{"formula": "zinc indium selenide (100)", "sg": "I4̄", "case": "against: water", "xc": "DD-RSH-CAM, with the vacuum from r2SCAN", "ionization energy (IE) calculated with the DD-RSH-CAM hybrid functional [eV]": 7.21, "DD-RSH-CAM electron affinity [eV]": 4.81}